Ac4Se3STe2 (space group Cm), +0.5% uniaxial strain along [010]; DFT-PBEsol; longest center-to-vertex distance in the S coordination polyhedron: 3.008 Å; mean lateral strain ε<sub>lat</sub>: -0.202 %
SnSi7 (space group R3); SCAN0; volume: 19 Å^3/atom
monoclinic Ag<sub>2</sub>Zn<sub>2</sub>TeO<sub>6</sub> (space group C2/m); PBEsol+U; hole effective mass (harmonic mean over directions): 1.716 m_e
tetragonal MgScCuPt (space group P4mm); DFT-r2SCAN; electrical resistivity at 300 K: 15 micro-ohm cm
tetragonal TlInSeCl<sub>6</sub> (space group I-4); DFT-r2SCAN; average high-frequency dielectric constant: 4.510; long-wavelength refractive index n<sub>∞</sub> averaged over polarisation directions: 2.124
In2BiSbS6 (space group Pmn21), -0.75% biaxial strain in the (100) plane; DFT-HSE06; calculated smallest valence-to-conduction band gap at the same k-point: 2.362 eV; E<sub>strained</sub> − E<sub>unstrained</sub>: 0.424 meV/atom; direction-averaged in-plane stress σ<sub>ip</sub> (positive for tension): -0.348 GPa
Zr2CB (space group Pmma); DFT-r2SCAN; E<sub>form</sub>: -0.7 eV atom⁻¹
K2Mg2PSb (space group P4mm); DFT-PBEsol; B<sub>0</sub>: 27 GPa
rhombohedral ordered CdS<sub>0.2</sub>Te<sub>0.8</sub> (space group R3m), using the Hg<sub>5</sub>STe<sub>4</sub> cell parameters; DFT-PBEsol; calculated smallest valence-to-conduction band gap at the same k-point: 0.249 eV
tetragonal ordered Mg<sub>0.75</sub>Zn<sub>0.25</sub>Pt (space group I4/mmm); DFT-PBEsol (remark: without LO-TO splitting); highest optical phonon frequency at Γ: 342 cm⁻¹
orthorhombic SrSeS (space group Cmcm); HSEsol; calculated band gap: 1.5 eV
ScRhZnAu (space group Pmmm); DFT (LDA); D(E) averaged from about 0.2 eV below to about 0.2 eV above E<sub>F</sub>: 0.527 states/eV per atom; Fermi velocity averaged over the Fermi surface: 4.553 10⁵ m/s
monoclinic CH<sub>2</sub>As<sub>4</sub> (space group Pm); vdW-DF3-opt1; frequency of the lowest Γ-point optical mode (negative values denote imaginary frequencies): 26.48 cm⁻¹
tetragonal Cu<sub>2</sub>SnSiP<sub>4</sub> (space group I-4); DFT-PBEsol; frequency of the lowest Γ-point optical mode (negative values denote imaginary frequencies): 91.66 cm⁻¹; basal-plane ρ<sub>e</sub>-ph at room temperature: 34.44 micro-ohm cm; phonon-limited resistivity along the c axis at room temperature: 30.58 micro-ohm cm; λ<sub>e</sub>-ph: 0.489; mean free path of electrons at room temperature: 6.073 nm
monoclinic SrCaMgTeO<sub>6</sub> (space group Cm); optPBE-vdW; E<sub>form</sub>: -2.5 eV atom⁻¹
hexagonal NiInBi (space group P6<sub>3</sub>mc); AM05; volume: 22 Å^3/atom
monoclinic ordered In<sub>0.25</sub>Ga<sub>0.75</sub>Sb (space group Cm); DFT-PBEsol (remark: without LO-TO splitting); highest optical phonon frequency at Γ: 215 cm⁻¹
BaNb2O6 (space group C2/m); optB88-vdW; m<sub>e</sub>*: 1.07 m_e
orthorhombic Pb<sub>4</sub>SnS<sub>3</sub>Se<sub>2</sub> (space group Imm2), -3% isotropic strain within the (100) plane; DFT-PBEsol; volume: 25 Å^3/atom
orthorhombic SrAuZn (space group Imma), using the SrRhZn cell parameters; DFT-r2SCAN; electrical resistivity at 300 K: 19 micro-ohm cm
orthorhombic MoW<sub>2</sub>RuCN (space group Imm2); optB88-vdW; D(E) averaged from about 0.4 eV below to about 0.4 eV above E<sub>F</sub>: 0.597 states/eV per atom
tetragonal Zr<sub>2</sub>CuGe (space group P4/mmm); DFT-HSE06; D(E) averaged from about 0.2 eV below to about 0.2 eV above E<sub>F</sub>: 0.577 states/eV per atom; Fermi velocity averaged over the Fermi surface: 3.636 10⁵ m/s
triclinic Au<sub>2</sub>CdZn<sub>3</sub>AlGaS<sub>8</sub> (space group P1); DFT-PBEsol; hole effective mass (harmonic mean over directions): 0.486 m_e; arithmetic mean of the Voigt and Reuss shear moduli: 25.26 GPa; VRH-averaged elastic modulus E: 68.07 GPa; Poisson's ratio (Voigt–Reuss–Hill average): 0.347; longitudinal wave velocity of the polycrystalline aggregate: 4.497 km/s
monoclinic PbO<sub>2</sub> (lead(IV) oxide) (space group C2/m), under uniaxial strain of +2% in the [010] direction; DFT-PBEsol; frequency of the lowest Γ-point optical mode (negative values denote imaginary frequencies): 73.29 cm⁻¹